Computed values

crystal  case  functional  remark  harmonic wavenumber [cm-1]
amorphous SiO2 surface carrying 4.1 × 10¹⁴ OH/cm²  band of the bend of OH bonded to Si (mixed with the motion of the slab's own bonds; Si-O stretch of OH bonded to Si; one mode per cell) at the reacting site before the step O-H* + SiMe3(OEt) → O-SiMe3* + EtOH, A_cell = 1.5 nm²  rev-vdW-DF2  such values missed their lab check in r2SCAN+rVV10; one small patch, and a learned potential made the glass; less sure, as it couples to atoms that were held  850